Computed values

optB88-vdW//r2SCAN+rVV10 run on amorphous SiO2 with 4.1 OH per nm², HfCl4 adsorbed on a full inhibitor layer of dichlorodimethylsilane (bound by SiMe2Cl2 + H* → SiC2H6Cl* + HCl; 2.8 per nm²), 1.45 nm² cell (remark: not checked against measurements; one patch of a glass that a learned potential made; the slab has a lower form) finished: non-dissociative adsorption energy (negative if bound) = -0.60 eV
ωB97M-V//r2SCAN+rVV10 run on amorphous HfO2 surface with an OH density of 6.7 nm⁻², (cyclopentadienyl)trimethoxohafnium adsorbed on a full inhibitor layer of bis(dimethylamino)dimethylsilane (bound by SiMe2(NMe2)2 + H* → SiC4H12N* + C2H7N; 1.7 per nm²), less one molecule per cell,, 1.19 nm² supercell (remark: not checked against measurements; one patch of a glass that a learned potential made) finished: non-dissociative adsorption energy (negative if bound) = -2.23 eV
r2SCAN+rVV10 run on clean (111) facet of Cu, HfCl4 adsorbed on a full inhibitor layer of 1-octanethiol (bound by OctSH → C8H17S* + ½ H2; 6.1 per nm²), less one molecule per cell,, 1.48 nm² supercell (remark: not checked against measurements) finished: non-dissociative adsorption energy (negative if bound) = -0.47 eV
r2SCAN+rVV10 run on amorphous Al2O3 with 7.2 OH per nm², bis(ethylbenzene)molybdenum adsorbed on a full inhibitor layer of (dimethylamino)trimethylsilane (bound by SiMe3(NMe2) + H* → SiC3H9* + C2H7N; 2.7 per nm²), 1.11 nm² cell (remark: not checked against measurements; crowded by its periodic images; one patch of a glass that a learned potential made; the slab has a lower form) finished: non-dissociative adsorption energy (negative if bound) = -0.84 eV
HSE06-D3(BJ)//r2SCAN+rVV10 run on amorphous Si3N4 with 4.3×10¹⁴ cm⁻² NH2 and 4.3×10¹⁴ cm⁻² NH, MoCl5 adsorbed on a full inhibitor layer of HCOOH (bound by HCOOH + NH2* → CHO2* + NH3; 4.3 per nm²), 1.16 nm² supercell (remark: not checked against measurements; one patch of a glass that a learned potential made; the slab has a lower form) finished: non-dissociative adsorption energy (negative if bound) = -1.16 eV
r2SCAN+rVV10 run on bare TiN(100) slab, bis(cyclopentadienyl)dihydridomolybdenum adsorbed on a full inhibitor layer of aniline (bound by aniline → C6H6N* + ½ H2; 4.5 per nm²), 1.78 nm² supercell (remark: not checked against measurements; its electronic state is in doubt) finished: non-dissociative adsorption energy (negative if bound) = -0.54 eV
r2SCAN+rVV10 run on bare W(110), MoOF4 adsorbed on a full inhibitor layer of butanethiol (bound by BuSH → C4H9* + S* + ½ H2; 2.7 per nm²), 1.48 nm² cell (remark: not checked against measurements; the inhibitors move aside, over an unknown barrier) finished: non-dissociative adsorption energy (negative if bound) = -2.87 eV
r2SCAN+rVV10 run on clean (0001) facet of Ru, bis(ethylcyclopentadienyl)ruthenium adsorbed on a full inhibitor layer of 2,2,6,6-tetramethyl-3,5-heptanedione (enol) (bound by Hthd → C11H19O2* + ½ H2; 1.9 per nm²), 1.57 nm² supercell (remark: not checked against measurements) finished: non-dissociative adsorption energy (negative if bound) = -0.65 eV